Computed values

At the DFT (r2SCAN) level, RbLiAl8V2O18 (P-3m1) shows an average volume per atom of 11.2 A^3/atom. At the DFT (r2SCAN) level, cubic Sn<sub>13</sub>Ge<sub>4</sub> (Fd-3m) shows a net magnetization of 0.00 Bohr magnetons per atom. At the DFT (r2SCAN) level, the neutral point defect V<sub>O</sub> in trigonal SrBAsO<sub>5</sub> (P3<sub>1</sub>) shows a change in net magnetic moment per vacancy of 0.00 μ_B. According to DFT (r2SCAN), monoclinic K<sub>2</sub>VSeO<sub>5</sub>F (P2<sub>1</sub>/c) has a K<sub>0</sub> of 17 GPa. At the DFT (r2SCAN) level, the (001) surface of KMo2O5 (P2/m) (slab: large) shows an E<sub>ads</sub>(H) from r2SCAN of -0.18 eV, an E<sub>ads</sub>(N) from r2SCAN of -0.20 eV and a r²SCAN adsorption energy difference ΔE_H* − ΔE_N* of 0.02 eV. According to r²SCAN+rVV10, the (001) monoclinic GdAu<sub>15</sub>Se<sub>16</sub> surface (P2/m) has a surface energy per unit area of 0.43 J/m2. At the hybrid DFT (HSE06) level, rhombohedral Li<sub>3</sub>Sb(OH)<sub>6</sub>Cl<sub>2</sub> (R-3m) shows a calculated E<sub>gap</sub> of 4.96 eV. At the r²SCAN+rVV10 level, the (100) monoclinic FeSb<sub>8</sub>(BF<sub>4</sub>)<sub>7</sub>F<sub>36</sub> surface (Cm) shows a surface energy per unit area of 0.13 J/m2. According to DFT (r2SCAN), tetragonal Sc<sub>4</sub>InN<sub>5</sub> (I4/m) has a shear modulus μ of 146 GPa and a Young's modulus (Y) of 354 GPa. At the r²SCAN+D4 level, trigonal WS<sub>2</sub> (P31m) shows an E<sub>form</sub> of -0.71 eV atom⁻¹. In experiments on WS2 (P63/mmc), the formation enthalpy is -62 kcal/mol (298 K). At the DFT (r2SCAN) level, orthorhombic LaBi<sub>2</sub>Cu<sub>3</sub>O<sub>3</sub>Se<sub>3</sub> (Pmmn) shows a crystal density of 8.11 g/cc, an energy relative to competing phases of -3 meV per atom and an E<sub>coh</sub> per atom of 4.25 eV atom⁻¹. According to r²SCAN+rVV10, monoclinic Cs<sub>3</sub>SiB<sub>11</sub>H<sub>2</sub> (C2/m) has a net magnetization of 0.00 Bohr magnetons per atom.